Ta3Cu2N (space group P4132)
functional: r2SCAN meta-GGA
Ta–N nearest-neighbor distance: 2.15 Å
minimum Cu–Cu interatomic distance: 2.54 Å

Sr2HgF8 (space group Immm)
functional: r2SCAN meta-GGA
Hg–F nearest-neighbor distance: 2.00 Å
minimum F–F interatomic distance: 2.39 Å
Sr–F nearest-neighbor distance: 2.46 Å

C20H14SSe (space group P-1)
functional: r2SCAN+rVV10
C–H nearest-neighbor distance: 1.08 Å
H–S nearest-neighbor distance: 1.35 Å
minimum C–C interatomic distance: 1.38 Å
C–Se nearest-neighbor distance: 1.99 Å

CuAuSe3S (space group P21/m)
functional: r2SCAN meta-GGA
Cu–S nearest-neighbor distance: 2.28 Å
Au–S nearest-neighbor distance: 2.38 Å
minimum Se–Se interatomic distance: 2.40 Å

ordered VSe1.5S0.5 (space group P-6m2)
functional: r2SCAN+rVV10
V–S nearest-neighbor distance: 2.39 Å
V–Se nearest-neighbor distance: 2.48 Å

RbRu(HF2)F4 (space group P1)
functional: r2SCAN meta-GGA
H–F nearest-neighbor distance: 1.12 Å
Ru–F nearest-neighbor distance: 1.86 Å
Rb–F nearest-neighbor distance: 2.84 Å

YAgSn (space group P4/nmm)
functional: r2SCAN meta-GGA
Ag–Sn nearest-neighbor distance: 2.91 Å
Y–Sn nearest-neighbor distance: 3.14 Å

MgPd3In3 (space group R-3m)
functional: r2SCAN meta-GGA
Pd–In nearest-neighbor distance: 2.77 Å
Mg–Pd nearest-neighbor distance: 2.79 Å

Ca2Ti2O5Br2 (space group I4/mmm)
functional: r2SCAN+rVV10
Ti–O nearest-neighbor distance: 1.79 Å
Ca–O nearest-neighbor distance: 2.34 Å
Ca–Br nearest-neighbor distance: 3.00 Å

Mn2IrGe (space group P4/mmm)
functional: r2SCAN meta-GGA
Ir–Ge nearest-neighbor distance: 2.71 Å
minimum Mn–Mn interatomic distance: 2.71 Å

Zr2Fe (space group Pnma)
functional: r2SCAN meta-GGA
Zr–Fe nearest-neighbor distance: 2.65 Å

Cs2AgI (space group Cmcm)
functional: r2SCAN+rVV10
minimum Ag–Ag interatomic distance: 2.88 Å
Cs–Ag nearest-neighbor distance: 3.61 Å
Cs–I nearest-neighbor distance: 3.74 Å

ordered Na1.5Li0.5PtO3 (space group C2/m)
functional: r2SCAN meta-GGA
Pt–O nearest-neighbor distance: 2.04 Å
Li–O nearest-neighbor distance: 2.13 Å
Na–O nearest-neighbor distance: 2.31 Å

SrAg8Se6 (space group R-3)
functional: r2SCAN meta-GGA
Ag–Se nearest-neighbor distance: 2.72 Å
Sr–Se nearest-neighbor distance: 3.08 Å

C18H48Si4Sn (space group R3)
functional: r2SCAN+rVV10
C–H nearest-neighbor distance: 1.09 Å
Si–C nearest-neighbor distance: 1.88 Å
Sn–Si nearest-neighbor distance: 2.58 Å

La2CuGaSe5 (space group Cmc21)
functional: r2SCAN+rVV10
Cu–Se nearest-neighbor distance: 2.33 Å
Ga–Se nearest-neighbor distance: 2.38 Å
La–Se nearest-neighbor distance: 2.98 Å

K2SrMgCl6 (space group P21/c)
functional: r2SCAN+rVV10
Mg–Cl nearest-neighbor distance: 2.50 Å
Sr–Cl nearest-neighbor distance: 2.84 Å
K–Cl nearest-neighbor distance: 3.11 Å

CeYBiO2 (space group I4mm)
functional: r2SCAN meta-GGA
Y–O nearest-neighbor distance: 2.26 Å
Ce–O nearest-neighbor distance: 2.31 Å
Y–Bi nearest-neighbor distance: 3.54 Å

Ba2AuZn3Ga4 (space group P-4m2)
functional: r2SCAN meta-GGA
Au–Ga nearest-neighbor distance: 2.63 Å
Zn–Ga nearest-neighbor distance: 2.63 Å
Ba–Zn nearest-neighbor distance: 3.48 Å

Cs2PdAuO4 (space group Amm2)
functional: r2SCAN meta-GGA
Pd–O nearest-neighbor distance: 1.98 Å
Au–O nearest-neighbor distance: 1.99 Å
Cs–O nearest-neighbor distance: 2.98 Å

Ag3TaBr2Cl6 (space group C2/m)
functional: r2SCAN+rVV10
Ta–Cl nearest-neighbor distance: 2.35 Å
Ag–Br nearest-neighbor distance: 2.60 Å

AlThSbO6 (space group P312)
functional: r2SCAN meta-GGA
Al–O nearest-neighbor distance: 1.92 Å
Sb–O nearest-neighbor distance: 1.98 Å
Th–O nearest-neighbor distance: 2.35 Å

CsBiCdCl6 (space group P312)
functional: r2SCAN+rVV10
Cd–Cl nearest-neighbor distance: 2.64 Å
Bi–Cl nearest-neighbor distance: 2.72 Å
Cs–Cl nearest-neighbor distance: 3.43 Å

La2Pa2O7 (space group Fd-3m)
functional: r2SCAN meta-GGA
Pa–O nearest-neighbor distance: 2.26 Å
La–O nearest-neighbor distance: 2.41 Å